Computed values

Crystal, Case, Method, Remark, ¹³C Fermi contact term a [MHz], ¹³C anisotropic hyperfine parameter b (A∥ = a + 2b) [MHz]
4H-SiC, "vacant C site, 4H polytype, charge +1, spin 1/2, on the quasi-cubic site of C, about Cs symmetry, nucleus: C with 4 Si at 1.85 to 1.90 Å, 1.85 Å from the atom with the most spin, mean of 2 alike", r²SCAN on HSE06 geometries, in a test radical the isotropic part was over 25% off the all-electron value, 25.7, 3.24